Relaxed structures from a DFT study of N on O's site near the interface of Al2O3 on Al0.25Ga0.75N(0001)

They can include metastable forms and reference structures, such as a clean host or a free molecule. Learned potentials proposed many of the starting structures, and made any amorphous part.

A periodic cell (Al142Ga112H8N151O157, charge +1), relaxed in HSE06:
570
Lattice="11.037 11.47 0 -11.92 11.47 0 -0.3357 -0.4538 23.5157" pbc="T T T"
N -8.415 12.352 0.008
N 3.014 12.361 -0.001
N 5.13 14.649 0.031
N -6.333 14.654 0.042
N 0.369 21.556 0.049
N 2.54 3.99 0.127
N -3.617 5.485 0.094
N 2.1 15.467 0.093
N -0.958 16.262 0.124
N -4.07 16.967 0.068
N 0.366 1.671 0.21
N -0.516 4.766 0.155
N 4.714 6.295 0.207
N -4.536 8.609 0.173
N 6.916 8.595 0.185
N -7.511 9.33 0.24
N 0.799 10.047 0.155
N -0.086 13.146 0.242
N -3.194 13.876 0.176
N 8.294 13.858 0.177
N 4.281 17.777 0.188
N 1.738 7.064 0.309
N 3.938 9.338 0.255
N 9.116 10.914 0.324
N -5.37 11.638 0.322
N 6.086 11.633 0.314
N 1.302 18.552 0.272
N -1.877 19.312 0.315
N -1.433 7.808 0.388
N -2.345 10.921 0.373
Ga -8.902 10.62 0.748
Al -6.737 12.93 0.728
Al 4.716 12.919 0.711
Ga -9.727 13.639 0.727
Ga 1.727 13.657 0.739
Ga -4.569 15.196 0.701
Ga 6.918 15.179 0.704
Ga -0.991 2.982 0.784
Ga 1.236 5.236 0.83
Ga -4.925 6.774 0.774
Ga 2.558 10.622 0.785
Ga -1.435 14.471 0.764
Ga -7.593 15.936 0.771
Ga 3.88 15.951 0.758
Ga 0.792 16.727 0.801
Ga -2.344 17.472 0.81
Ga -5.378 18.235 0.781
Al 3.053 19.052 0.839
Ga -0.083 19.821 0.843
Ga -0.959 22.799 0.804
Ga -1.897 5.969 0.855
Al 3.488 7.574 0.857
Ga 0.359 8.319 0.916
Ga -2.799 9.088 0.923
Ga 8.667 9.088 0.895
Al -5.799 9.841 0.861
Al 5.66 9.835 0.861
Ga -0.503 11.336 0.859
Al -3.628 12.191 0.9
Al 7.841 12.177 0.887
N -0.964 2.958 2.728
N 4.315 4.49 2.73
N -4.955 6.8 2.73
N 6.521 6.799 2.735
N 3.397 7.56 2.743
N -5.817 9.89 2.746
N 5.655 9.89 2.746
N -8.927 10.665 2.711
N 2.551 10.671 2.738
N 10.947 11.364 2.748
N -6.749 12.864 2.672
N 4.72 12.863 2.659
N -9.766 13.633 2.702
N 1.712 13.646 2.709
N -1.405 14.442 2.715
N -4.525 15.199 2.695
N 6.95 15.189 2.693
N 3.873 15.964 2.714
N 2.957 19.032 2.725
N 1.241 5.292 2.778
N -1.868 5.997 2.798
N 0.392 8.292 2.842
N -2.754 9.085 2.836
N 8.721 9.087 2.811
N -0.529 11.369 2.792
N 7.795 12.146 2.763
N -3.679 12.154 2.774
N 0.801 16.773 2.752
N -2.309 17.484 2.762
N -0.049 19.776 2.785
Ga -7.611 9.366 3.343
Al -5.42 11.653 3.34
Al 6.054 11.651 3.335
Al -8.477 12.396 3.334
Al 2.998 12.404 3.343
Ga -6.283 14.663 3.323
Ga 5.188 14.66 3.316
Ga 2.109 15.451 3.347
Ga 4.311 17.757 3.346
Ga 0.368 1.686 3.361
Ga 2.553 3.966 3.353
Ga -0.526 4.734 3.402
Ga -3.656 5.497 3.366
Ga 4.753 6.282 3.356
Al 1.687 7.032 3.397
Ga -1.416 7.795 3.406
Ga -4.529 8.577 3.411
Ga 6.95 8.579 3.404
Ga 3.868 9.364 3.356
Ga 0.811 10.11 3.418
Ga -2.319 10.888 3.408
Ga 9.162 10.884 3.392
Ga -0.077 13.172 3.367
Ga -3.187 13.949 3.359
Ga 8.288 13.937 3.361
Ga -0.97 16.22 3.379
Ga -4.09 16.976 3.359
Al 1.241 18.516 3.368
Ga -1.852 19.277 3.379
Ga 0.369 21.582 3.392
N -5.404 11.647 5.239
N 6.074 11.649 5.237
N 0.312 1.716 5.317
N -2.701 2.473 5.317
N 2.544 3.969 5.304
N -3.677 5.54 5.318
N -6.689 6.314 5.304
N 4.793 6.312 5.313
N 1.668 7.026 5.291
N -7.643 9.385 5.294
N 3.839 9.384 5.303
N -10.655 10.125 5.338
N 9.17 10.838 5.344
N -8.518 12.363 5.252
N 2.961 12.369 5.258
N -0.13 13.195 5.321
N -3.141 13.948 5.316
N -6.279 14.683 5.28
N 5.196 14.683 5.274
N 2.101 15.449 5.296
N -0.995 16.179 5.338
N -4.112 17.016 5.311
N 1.221 18.506 5.268
N -1.887 19.31 5.33
N -0.552 4.7 5.357
N -1.449 7.832 5.351
N -4.497 8.559 5.359
N 6.985 8.563 5.354
N 0.826 10.122 5.358
N -2.311 10.837 5.357
Ga 2.095 2.186 5.947
Al -0.978 2.95 5.95
Ga -4.071 3.729 5.917
Ga 4.318 4.505 5.893
Ga -1.881 6.018 5.926
Al -4.956 6.804 5.911
Al 6.528 6.807 5.909
Ga -8.053 7.581 5.912
Ga 3.43 7.58 5.922
Ga 0.347 8.32 5.94
Al -2.751 9.082 5.933
Al 8.731 9.085 5.928
Ga -5.853 9.868 5.91
Ga 5.63 9.869 5.913
Al -8.93 10.629 5.921
Al 2.552 10.631 5.925
Ga 7.84 12.147 5.923
Ga -3.641 12.151 5.921
Ga -6.749 12.898 5.898
Ga 4.732 12.9 5.9
Ga 1.654 13.665 5.944
Al -1.42 14.431 5.944
Ga -4.509 15.206 5.915
Ga 3.876 15.978 5.889
Ga 0.779 16.727 5.945
Ga -2.319 17.499 5.917
Ga -0.097 19.797 5.932
Ga -0.092 -0.085 5.961
Ga 1.224 5.245 5.959
Ga -0.532 11.389 5.959
N 4.265 4.497 7.835
N -4.957 6.807 7.799
N 6.528 6.811 7.797
N -2.736 9.095 7.827
N 8.748 9.102 7.825
N -8.917 10.607 7.822
N 2.569 10.608 7.822
N -6.766 12.917 7.849
N 3.824 15.968 7.83
N -0.061 -0.051 7.919
N 2.055 2.225 7.926
N -0.985 2.901 7.86
N -4.05 3.699 7.869
N 1.248 5.222 7.934
N -1.869 6.007 7.866
N -8.052 7.622 7.867
N 3.43 7.623 7.875
N 0.347 8.31 7.886
N -5.902 9.876 7.857
N 5.583 9.88 7.861
N -0.5 11.419 7.914
N -3.644 12.177 7.877
N 7.838 12.177 7.882
N 4.718 12.919 7.851
N 1.615 13.701 7.922
N -1.428 14.378 7.855
N -4.49 15.175 7.868
N 0.804 16.7 7.92
N -2.308 17.487 7.857
N -0.098 19.788 7.881
Ga -6.73 6.298 8.417
Ga 4.756 6.299 8.415
Ga -4.529 8.619 8.434
Ga 6.957 8.621 8.437
Al -3.181 13.92 8.448
Ga -6.299 14.705 8.435
Ga 5.178 14.708 8.441
Al 0.326 1.688 8.541
Al -2.737 2.451 8.457
Al 2.569 3.967 8.48
Ga -0.577 4.714 8.499
Ga -3.65 5.522 8.46
Ga 1.677 7.049 8.507
Ga -1.425 7.792 8.492
Al -7.628 9.379 8.466
Al 3.856 9.38 8.468
Ga -10.674 10.096 8.533
Ga 0.811 10.092 8.519
Ga -2.29 10.887 8.478
Ga 9.19 10.889 8.496
Ga -5.427 11.661 8.494
Ga 6.057 11.664 8.499
Ga -8.527 12.389 8.507
Ga 2.955 12.391 8.499
Al -0.116 13.161 8.527
Al 2.125 15.446 8.472
Ga -1.02 16.194 8.492
Ga -4.084 16.998 8.463
Ga 1.231 18.526 8.501
Ga -1.868 19.267 8.499
N -2.713 2.479 10.342
N -6.724 6.277 10.343
N 4.764 6.28 10.337
N -3.16 13.939 10.331
N 2.646 3.978 10.393
N -3.686 5.54 10.409
N -1.421 7.762 10.439
N -4.556 8.701 10.371
N 6.931 8.705 10.372
N -7.633 9.414 10.365
N 3.851 9.418 10.366
N -2.268 10.881 10.418
N 9.208 10.893 10.444
N -6.326 14.741 10.373
N 5.15 14.746 10.38
N 2.199 15.459 10.384
N -4.118 17.013 10.412
N -1.868 19.238 10.447
N 0.299 1.686 10.495
N -0.613 4.698 10.471
N 1.69 7.022 10.484
N -10.635 10.05 10.5
N 0.855 10.04 10.479
N -5.469 11.674 10.453
N 6.018 11.681 10.463
N -8.554 12.36 10.479
N 2.928 12.361 10.468
N -0.145 13.154 10.479
N -1.058 16.176 10.461
N 1.24 18.503 10.477
Ga -4.086 3.721 10.918
Ga 1.224 5.193 10.886
Ga -4.525 15.191 10.903
Ga 0.776 16.676 10.879
Al -1.031 2.933 11.038
Al 4.377 4.563 10.981
Ga -4.99 6.872 10.952
Ga 6.497 6.874 10.959
Ga -7.998 7.601 10.965
Ga 3.491 7.601 10.966
Ga -2.741 9.11 10.967
Ga 8.74 9.116 10.991
Al -5.899 9.915 10.994
Al 5.588 9.915 10.989
Ga -3.645 12.151 11.035
Ga -6.797 12.982 11.022
Ga 4.68 12.984 11.021
Ga 1.643 13.698 11.025
Al -1.478 14.407 11.006
Al 3.926 16.031 10.994
Ga 2.084 2.224 11.058
Ga -1.951 6.012 11.134
Ga 0.337 8.256 11.128
Al -8.932 10.602 11.11
Al 2.548 10.604 11.102
Ga -0.506 11.279 11.137
Ga 7.837 12.166 11.052
Ga -0.112 19.734 11.139
Ga -11.986 11.291 11.18
Ga -2.393 17.491 11.166
H -3.609 12.129 12.567
H 7.883 12.218 12.594
O 1.122 4.955 12.717
O -4.915 7.363 12.723
O 6.582 7.368 12.724
O -6.177 9.928 12.739
O 5.317 9.934 12.732
O -4.595 14.861 12.74
O 0.67 16.467 12.714
O -7.629 7.491 12.775
O 3.872 7.498 12.771
O -2.434 8.955 12.791
O 4.3 13.478 12.848
O -1.53 14.468 12.831
O 6.877 14.84 12.756
O -7.193 16.233 12.751
O 4.254 16.214 12.778
O -2.866 20.455 12.816
O -1.083 2.959 12.871
O -0.241 10.664 12.923
O -8.904 10.788 12.907
O 2.572 10.808 12.905
O -7.168 13.481 12.851
O 1.46 13.898 12.944
O 1.888 2.399 12.992
O -2.523 6.107 12.963
O 0.221 7.853 13.034
O -2.937 17.612 13.001
O -0.218 19.364 13.037
O -0.698 22.211 12.991
Al -3.352 7.656 13.525
Al 5.237 14.839 13.641
Al -6.233 14.863 13.622
Al 0.087 14.978 13.571
Al -3.781 19.148 13.551
Al -2.74 2.827 13.745
Al 0.522 3.507 13.65
Al -6.192 8.315 13.689
Al 5.309 8.317 13.694
Al -3.168 14.37 13.725
Al 3.999 6.053 13.782
Al 0.827 6.348 13.768
Al 4.146 10.756 13.836
Al 3.526 17.521 13.791
Al 0.378 17.859 13.776
Al -0.916 9.197 13.875
Al -7.34 10.765 13.864
Al -1.362 20.677 13.94
Al -8.579 13.611 13.986
Al 2.882 13.61 13.971
Al -10.345 11.147 14.18
Al 1.096 11.159 14.151
O -3.284 12.769 14.526
O -0.395 5.384 14.605
O 2.409 6.148 14.618
O 8.234 12.745 14.642
O -0.841 16.964 14.643
Al -2.17 5.674 14.698
O 1.95 17.639 14.652
O -4.519 8.559 14.769
O 6.944 8.582 14.755
O -6.354 11.877 14.847
O 5.054 11.893 14.848
O -0.118 12.342 14.823
Al -2.613 17.221 14.789
O -6.393 6.78 14.907
O 5.087 6.796 14.921
O -1.921 7.578 14.915
O -7.237 9.321 14.889
O 4.23 9.329 14.867
O 3.706 14.931 14.894
O -7.768 14.98 14.85
O -2.468 3.956 15.038
O -8.781 12.123 14.989
O 2.607 12.173 15.005
O -2.888 15.458 15.041
O -2.382 19.12 14.992
O 0.455 0.808 15.068
O 0.686 9.661 15.114
O -2.019 10.188 15.061
O 9.47 10.214 15.118
Al -1.825 11.924 15.139
O -5.23 14.416 15.086
O 6.252 14.383 15.096
O 0.299 21.119 15.12
Al 9.733 11.929 15.257
O 0.363 14.882 15.299
O 0.828 3.362 15.391
Al -4.865 12.6 15.426
Al 6.577 12.552 15.452
O -4.411 17.34 15.54
O -3.941 5.87 15.558
Al -3.487 9.579 15.821
Al 8 9.554 15.834
Al -5.006 7.229 15.982
Al 6.496 7.259 16.01
Al -3.971 4.139 16.189
Al -4.408 15.626 16.188
Al -0.121 4.756 16.324
Al 0.015 13.429 16.329
Al -0.577 16.249 16.301
Al 2.383 6.328 16.387
O 7.242 11.01 16.412
O -4.152 11.066 16.403
Al -7.358 12.226 16.382
Al 4.018 12.252 16.392
Al 1.913 17.819 16.425
Al 0.556 1.939 16.562
Al -7.438 9.034 16.584
Al 4.011 9.043 16.551
O -1.693 12.812 16.631
Al -7.547 15.321 16.589
Al 3.903 15.304 16.627
Al -1.873 7.458 16.714
O -8.957 8.101 16.734
O 2.515 8.086 16.684
Al 0.95 9.008 16.714
O -1.16 1.293 16.778
O 0.76 6.161 16.832
O -2.197 17.196 16.841
Al 0.545 20.583 16.768
O -1.719 5.714 16.874
O 0.321 17.581 16.937
Al -2.303 18.975 16.918
O 7.959 8.198 16.992
O -3.433 8.253 17.011
O -5.706 12.847 17.058
O 5.686 12.804 17.056
O -8.073 13.725 17.148
O -6.138 7.946 17.226
O 5.287 7.969 17.229
O -5.978 15.896 17.241
O 5.498 15.882 17.241
O 3.276 5.102 17.284
O -0.707 8.673 17.301
O -7.451 10.669 17.327
O 3.893 10.668 17.329
O 3.378 13.743 17.296
O 2.858 16.606 17.304
O -1.113 20.254 17.301
O 0.928 12.532 17.479
O -0.614 14.877 17.488
O -0.193 3.421 17.553
O -2.976 3.707 17.67
O -3.41 15.154 17.667
Al -4.662 11.822 17.938
Al 6.712 11.759 17.938
Al -2.263 13.845 17.919
Al -1.865 2.38 17.956
O -10.404 12.803 18.011
O 1.461 9.73 18.307
O -9.891 9.812 18.343
Al -2.836 16.715 18.548
Al -2.37 5.233 18.582
O 8.046 12.57 18.648
Al 1.242 11.427 18.678
O -3.277 12.502 18.704
Al -8.623 13.705 18.831
Al 5.035 7.598 18.947
O -2.191 18.649 18.886
O -1.792 7.048 19.028
Al -6.334 7.622 18.971
Al -1.325 8.772 18.974
Al -1.645 20.66 18.993
O -5.444 10.727 19.082
O 5.875 10.716 19.105
Al -10.387 11.378 19.097
Al 3.065 13.801 19.06
Al -6.024 16.032 19.06
Al 5.518 16.055 19.051
O 2.12 3.584 19.221
Al 2.934 5.21 19.247
O 8.677 10.028 19.218
Al -7.299 10.594 19.231
Al 4.063 10.56 19.236
O 1.726 15.034 19.194
Al 2.512 16.732 19.222
O -1.067 22.38 19.191
Al 0.295 3.333 19.337
O -6.767 5.943 19.309
O 4.641 5.93 19.302
O 3.686 8.736 19.265
O -7.68 8.759 19.253
O -2.465 10.085 19.318
Al -0.124 14.92 19.279
O 1.677 6.545 19.379
O 2.82 11.993 19.399
O -1.279 13.591 19.428
O -1.249 16.358 19.424
O 1.279 18.056 19.367
O -0.922 2.052 19.476
O -0.808 4.813 19.514
Al 1.895 8.357 19.55
O -8.476 11.994 19.47
O -7.118 14.675 19.538
Al 1.544 19.862 19.513
O -3.907 5.122 19.603
Al 9.408 11.849 19.561
O 4.518 14.677 19.613
O -4.379 16.596 19.572
Al 7.101 9.61 19.725
Al -4.183 9.673 19.705
Al -1.87 11.951 19.73
Al -0.61 18.071 19.676
Al -0.151 6.491 19.783
O 6.459 8.031 19.812
O -4.87 8.091 19.772
O -0.035 11.386 19.926
O 0.086 8.39 19.967
O -0.285 19.912 19.959
O -10.305 11.122 21.005
O 2.652 16.509 21.143
O 0.559 3.491 21.23
O 3.046 5.034 21.179
O -7.434 10.546 21.189
O 3.841 10.565 21.151
N 0.727 11.212 21.233
O -5.185 13.49 21.222
O 0.125 15.078 21.173
O -9.386 8.608 21.331
O 8.868 11.989 21.295
O 6.301 13.432 21.275
O 2.952 13.673 21.296
O 1.996 8.58 21.367
O -2.562 12.029 21.37
O -8.496 13.672 21.425
Al -6.681 14.336 21.429
O -6.125 16.168 21.419
O -1.117 17.756 21.437
O -2.528 3.748 21.502
O -0.641 6.232 21.525
O -4.151 9.708 21.475
O 7.223 9.682 21.495
Al -8.71 11.844 21.537
Al 2.552 11.862 21.544
Al 4.861 14.34 21.508
O -2.967 15.245 21.472
O 5.391 16.163 21.475
Al -4.326 16.523 21.516
Al -3.862 5.039 21.557
O -3.453 6.831 21.629
O -6.599 7.58 21.551
O 4.789 7.581 21.598
O -3.919 18.322 21.602
O -1.9 20.66 21.603
Al 0.055 20.986 21.613
Al -4.804 8.031 21.736
O -1.463 9.11 21.712
Al 0.397 9.448 21.74
Al 1.804 15.05 21.727
Al -1.317 15.947 21.738
Al 2.253 3.544 21.76
Al -0.868 4.41 21.768
Al 6.604 8 21.758
Al -3.583 13.527 21.81
Al 7.92 13.488 21.801
Al 4.062 17.303 21.838
Al 4.461 5.823 21.856
Al -7.768 8.936 21.892
Al 3.622 8.938 21.906
Al 8.748 10.384 22.02
Al -2.301 18.929 22.002
Al -1.847 7.392 22.087
Al -2.662 10.398 22.081
H 0.018 1.205 22.706
H -0.379 12.585 22.741
H 1.355 6.636 22.808
H -5.674 11.169 22.814
H 5.799 11.167 22.806
H 0.936 18.123 22.769
